Simulation summary

Formula, System, Theory, Remark, Result
HF attack on a Ge(OGeH3)2(OH)-OGeH3 cluster representing GeO2 with Ge–O bond rupture in aqueous medium, "3 further explicit waters, etchant at 1 mol/L, associative path", r2SCAN-D4/SMD//B3LYP-D4, this method missed its lab check; the change with temperature is unreliable, log10 of the Eyring rate constant per bond (s⁻¹) at 80 °C and 1 M etchant 6.1
cubic diamond (C), "W substitutional, charge +2, W relaxed off the site, no free-carrier scattering, 1e20 defects/cm³", r2SCAN + T-matrix and Boltzmann transport, this method missed its lab check on dopants that give free carriers, relative decrease in lattice thermal conductivity κL at 300 K 86 %; increase in thermal resistivity at 300 K 2.7 m K/kW